Computed values

Calculations on Se (space group P3121) (-3% biaxial strain in the (0001) plane) with PBE+D3(BJ) yield a strain energy of 4.753 meV per atom and an average in-plane stress (σ_xx + σ_yy)/2 (tensile > 0) of -1.123 GPa.
Calculations on Ga3AlAs4 (space group Pm) (+2% biaxial strain in the (001) plane, other dimensions held) with GGA-PBEsol (remark: doubtful) yield a strain energy of 9.616 meV per atom.
With PET-OMAD-S (machine-learned potential), we obtain for TaNb2N3 (space group Cm) (-2.4% biaxial strain in the (001) plane, other dimensions held) a strain energy of 30.24 meV per atom and an average in-plane stress (σ_xx + σ_yy)/2 (tensile > 0) of -20.12 GPa.
Calculations on Co9Fe (space group Amm2, orthorhombic) (-3% strain along [010], no Poisson relaxation) with EAM (force field) yield a strain energy of 8.743 meV per atom and a σ (uniaxial, tension positive) of -9.114 GPa.
With rigid-ion Morse (force field), we obtain for Zn3Mg2O5 (space group Cm, monoclinic) (-2.4% (001) biaxial strain) a strain energy of 5.140 meV per atom and an average in-plane stress (σ_xx + σ_yy)/2 (tensile > 0) of -2.954 GPa.
With PET-OMAD-S (machine-learned potential), we obtain for MnP-type NiSi (space group Pnma, orthorhombic) (-1.2% (100) biaxial strain) a strain energy of 2.470 meV per atom and an average in-plane stress (σ_xx + σ_yy)/2 (tensile > 0) of -2.773 GPa.
With PET-OMat-S (machine-learned potential), we obtain for Ni2PdCo (space group Pmm2, orthorhombic) (-1.2% (010) biaxial strain) a strain energy of 3.657 meV per atom and an average in-plane stress (σ_xx + σ_yy)/2 (tensile > 0) of -4.252 GPa.
With GGA-PBE, we obtain for Sr2Cl2BrI (space group R3m) (+3.6% biaxial strain in the (0001) plane) a strain energy of 6.082 meV per atom and an average in-plane stress (σ_xx + σ_yy)/2 (tensile > 0) of 0.801 GPa.
Calculations on a 2D form of GeSe (ε_biax = +3% in plane) with GGA-PBEsol yield a strain energy of 13.31 meV per atom and an avg. in-plane σ_2D (tension > 0) of 1.652 N/m.
Calculations on Mo2HfSrP6 (space group Pma2, orthorhombic) (+0.5% (001) biaxial strain) with PET-OMAD-S (machine-learned potential) yield a strain energy of 0.591 meV per atom and an average in-plane stress (σ_xx + σ_yy)/2 (tensile > 0) of 1.094 GPa.
With PET-MAD-S 1.6 (machine-learned potential), we obtain for Ti8CN3 (space group C222, orthorhombic) (+2% (001) biaxial strain) a strain energy of 9.586 meV per atom and an average in-plane stress (σ_xx + σ_yy)/2 (tensile > 0) of 5.930 GPa.
With rigid-ion Morse (force field), we obtain for SnTi2Ba3O9 (space group Amm2, orthorhombic) (uniaxially strained by +0.8% along [001]) (remark: doubtful) a strain energy of 0.607 meV per atom and a σ (uniaxial, tension positive) of 1.864 GPa.
Calculations on Cd3Mg3S5Se (space group P3m1, trigonal) (under +4.5% shear between [1-100] and [11-20]) with SevenNet-l3i5 (machine-learned potential) yield a strain energy of 2.560 meV per atom and a shear stress τ of 0.727 GPa.
Calculations on InScY2N4 (space group Cm, monoclinic) (-2% (001) biaxial strain) with r²SCAN yield a strain energy of 12.50 meV per atom and an average in-plane stress (σ_xx + σ_yy)/2 (tensile > 0) of -7.764 GPa.
Calculations on Ge3Si (space group P3m1, trigonal) (-1.5% (0001) biaxial strain) with PW91 yield a strain energy of 5.826 meV per atom and an average in-plane stress (σ_xx + σ_yy)/2 (tensile > 0) of -2.767 GPa.
With MACE-MPA-0 (machine-learned potential), we obtain for TiHfCN (space group R3m) (+2.4% uniaxial strain along [1-100]) a strain energy of 8.159 meV per atom and a σ (uniaxial, tension positive) of 9.821 GPa.
Calculations on Ti5CN4 (space group C2/m, monoclinic) (-2% (001) biaxial strain) with GFN1-xTB (tight binding) yield a strain energy of 9.374 meV per atom and an average in-plane stress (σ_xx + σ_yy)/2 (tensile > 0) of -8.584 GPa.
With PET-OMat-S+D3(BJ) (machine-learned potential), we obtain for orthorhombic perovskite TiBaO3 (uniaxially strained by +1.5% along [001]) a strain energy of 1.298 meV per atom and a σ (uniaxial, tension positive) of 2.038 GPa.
With SevenNet-0 (machine-learned potential), we obtain for a 2D form of PtSe2 (ε_biax = -1% in plane) a strain energy of 0.748 meV per atom and an avg. in-plane σ_2D (tension > 0) of -0.294 N/m.
Calculations on Zn2MgO3 (space group Cmc21, orthorhombic) (uniaxially strained by +1.6% along [010]) with rigid-ion Morse (force field) yield a strain energy of 0.890 meV per atom and a σ (uniaxial, tension positive) of 1.546 GPa.
Calculations on LiNbO3-type TaLiO3 (uniaxially strained by -0.5% along [11-20]) with GGA-PBEsol yield a strain energy of 0.230 meV per atom and a σ (uniaxial, tension positive) of -1.030 GPa.
Calculations on GaSb-I (uniaxially strained by +3% along [111]) with r²SCAN yield a strain energy of 7.875 meV per atom and a σ (uniaxial, tension positive) of 2.974 GPa.
Calculations on Ti3MoN2 (space group Imm2) (-3% biaxial strain in the (100) plane) with MACE-MPA-0 (machine-learned potential) yield a strain energy of 22.60 meV per atom and an average in-plane stress (σ_xx + σ_yy)/2 (tensile > 0) of -10.33 GPa.
Calculations on NbMoPt2 (space group Pm) (+1% biaxial strain in the (001) plane) with MACE-MPA-0 (machine-learned potential) yield a strain energy of 3.087 meV per atom and an average in-plane stress (σ_xx + σ_yy)/2 (tensile > 0) of 3.051 GPa.
With EAM (force field), we obtain for MoTi (space group Cmmm, orthorhombic) (+0.5% (001) biaxial strain) (remark: doubtful: it relaxed to a cell whose proportions differ from the given one's by over 8%) a strain energy of 0.841 meV per atom and an average in-plane stress (σ_xx + σ_yy)/2 (tensile > 0) of 1.625 GPa.
Calculations on a 2D form of Bi2Se2Te (ε_biax = -1.5% in plane) with PET-OMat-S (machine-learned potential) yield a strain energy of 2.996 meV per atom and an avg. in-plane σ_2D (tension > 0) of -1.108 N/m.
Calculations on Ruddlesden-Popper Mo2Sr3O7 (-2% (001) biaxial strain) with RPBE (remark: doubtful) yield a strain energy of 10.66 meV per atom.
Calculations on AlTi (space group P4/nmm, tetragonal) (+3% strain along [110], no Poisson relaxation) with PET-MAD-S 1.6 (machine-learned potential) (remark: doubtful: it relaxed to a cell whose proportions differ from the given one's by over 8%) yield a strain energy of 6.355 meV per atom and a σ (uniaxial, tension positive) of 3.935 GPa.
With GGA-PBEsol, we obtain for InAgSTe (space group I212121, orthorhombic) (uniaxially strained by -0.75% along [010]) a strain energy of 0.125 meV per atom and a σ (uniaxial, tension positive) of -0.182 GPa.
With PET-OMat-S (machine-learned potential), we obtain for AlGa2YN4 (space group Pm, monoclinic) (-2.4% (001) biaxial strain) a strain energy of 11.83 meV per atom and an average in-plane stress (σ_xx + σ_yy)/2 (tensile > 0) of -6.106 GPa.
Calculations on In5P2As2Sb (space group Imm2) (-1.5% biaxial strain in the (001) plane) with PET-OMAD-S+D3(BJ) (machine-learned potential) yield a strain energy of 2.522 meV per atom and an average in-plane stress (σ_xx + σ_yy)/2 (tensile > 0) of -1.002 GPa.
With GGA-PBEsol, we obtain for ScInAg2O4 (space group P-3m1, trigonal) (+2% (0001) biaxial strain) a strain energy of 6.680 meV per atom and an average in-plane stress (σ_xx + σ_yy)/2 (tensile > 0) of 4.002 GPa.